At the hybrid DFT (HSE06) level, Cl4In2Se (I4/mmm) shows a volume per atom of 33 Å³/atom.
According to hybrid DFT (HSE06), GaLaSe2 (P2_1) (biaxial ε_∥ = +2%, (001) plane) has a volume per atom of 26 Å³/atom.